Calculated properties

- SnSi₂Ge₃ (space group #44), (010)-oriented surface, 18.2 Å film, hydrogen-capped: GGA-PBE calculated band gap 0.40 eV
- gallium(II) sulfide (GaS) (space group #187), sheet, 4 layers: GLLB-SC mean electron mass 0.50 m_e